Calculated properties

With r2SCAN+rVV10//rev-vdW-DF2, we obtain for the reaction HCO* → CO* + H* on Co/Si-terminated CoSi2(110) (remark: not checked against measurements) a ΔE$_{rxn}$ (species adsorbed separately) of -0.57 eV.